Calculated properties

formula	symmetry	case	functional	remark	result
Au3Ag4	C2/m	-	DFT (r2SCAN)	-	formation energy per atom -0.02 eV/atom
CdGaAsS(11-20) slab	R3m	8.1 Å thin film	MS-B86bl	doubtful: it includes the strain energy of another functional's geometry	surface energy 0.37 J/m²
LaSb5O12	R-3m	Sm substituting for La, 1 in 4	PET-OMat-S (machine-learned potential)	-	substitution energy E_sub 0.54 eV
Ba2HfZr2O8	C2/m	-	DFT (r2SCAN)	-	bulk modulus B0 110 GPa
galena (PbS)	Fm-3m	Nb substituting for Pb, 1 in 16	PET-OMat-S (machine-learned potential)	-	substitution energy E_sub 1.02 eV
CsBi2F7	-	slab cut parallel to the (100) plane, thickness ≈ 7 Å, indices referred to the ordered cell, Br substituted for the outermost F	DFT-LDA	-	calculated VBM–CBM gap 3.22 eV
AgNCO	R-3	neutral C-on-N antisite defect (C_N), relative to the pure elements, supercell of 24 atoms	hybrid DFT (HSE06)	-	E_f 0.38 eV
HfTiV2N4	R3m	-	DFT (PBEsol)	without LO-TO splitting	maximum zone-center phonon frequency (no LO-TO splitting) 601 cm⁻¹
Zr2Co2Al(010) slab	Immm	15.6 Å thin film	DFT-LDA	doubtful: it includes the strain energy of another functional's geometry	surface energy 2.33 J/m²
Ca3Au8Si3	P-1	-	DFT (PBEsol)	-	N(E) within ~0.4 eV of EF 0.363 states/eV per atom
Hf4GaC2Se	P-6m2	neutral vacancy on the C sublattice (V_C), supercell size: 32 atoms	DFT (PBEsol)	-	N(E) within ~0.4 eV of EF 0.327 states/eV per atom
ZnCdHg8S4Se6	C222	-	Stillinger-Weber (force field)	-	modulus of rigidity (Hill average) 22.01 GPa; modulus of elasticity (Hill average) 58.60 GPa; highest phonon frequency at q = 0 for the cell used in the calculation 404.2 cm⁻¹; ΔH_mix relative to CdHg4S2Se3 (I-4m2) and ZnHg4S2Se3 (I-4m2) 1.809 meV/atom; Hill-averaged Poisson ratio 0.331; polycrystalline longitudinal sound velocity 3.403 km s⁻¹
PbCd2ZnSe4(010) slab	Cm	10.6 Å thin film	HSEsol	-	calculated VBM–CBM gap 1.75 eV
KNa2CrO4(100) slab	I-42m	8.6 Å thin film	r2SCAN+rVV10	-	highest spin moment of any atom 0.899 Bohr magnetons
LaScAgGa	-	(110) film, about 13 Å thick, with Al for the outermost Ga	hybrid DFT (HSE06)	-	work function Φ 3.16 eV
SrCaYAgSe4	P2/m	-	DFT (PBEsol)	-	harmonic average of the effective mass of holes over crystal directions 0.500 mₑ; modulus of rigidity (Hill average) 26.45 GPa; modulus of elasticity (Hill average) 68.83 GPa; highest phonon frequency at q = 0 for the cell used in the calculation 230.3 cm⁻¹; ΔH_mix relative to Ca2YAgSe4 (P2/m) and Sr2YAgSe4 (P2/m) -7.743 meV/atom; Hill-averaged Poisson ratio 0.301
orthorhombic BiFeO3(100) slab	-	5.5 Å thin film	r2SCAN+rVV10	not the ground state	E_vac − E_VBM 5.16 eV
Cs5HF4	I4/m	-	hybrid DFT (HSE06)	-	formation energy per atom -2.20 eV/atom
MoCo2Al(110) slab	Fm-3m	8.2 Å thin film	DFT (r2SCAN)	-	surface energy 2.63 J/m²
fluorite-type PtAl2(311) slab	-	7.1 Å thin film	hybrid DFT (HSE06)	-	N(E) within ~0.2 eV of EF 0.419 states/eV per atom
Al2SiSe	I-42d	-	hybrid DFT (HSE06)	-	density 2.862 g/cm³; mean nearest-neighbour distance 2.445 Å; a-axis length 5.696 Å; lattice parameter c 11.52 Å; mean separation ⟨d⟩ between selenium and its 4 closest neighbors 2.543 Å
In2TeS	-	2D slab	HSE12	doubtful	E_vac − E_VBM 6.32 eV
FePt3	P4/mmm	Ni substituting for Fe, 1 in 8	PBEsol+DMFT	-	largest persistent d-electron local moment in the paramagnet 2.916 Bohr magnetons; largest unscreened (instantaneous) d-shell local moment 3.055 Bohr magnetons
InMnGaF6(11-20) slab	P312	5.4 Å thin film	PET-OMat-S (machine-learned potential)	-	surface energy 0.23 J/m²